When O_i near the a-HfO₂/a-SiO₂ interface (host a-HfO₂, depth from interface 1: 6.0 Å, bonded neighbors: 2 O at q = +2, 3 Hf at q = -2) is calculated with TASK (remark: one site in one model; shallow levels aren't counted; includes a wider rearrangement of the stack; the defect moves or rebonds away from this site; its depth differs with its charge), the stable charge with the Fermi level at the VBM of amorphous HfO2 is 2 e and the stable charge with the Fermi level at the CBM of amorphous HfO2 is -2 e.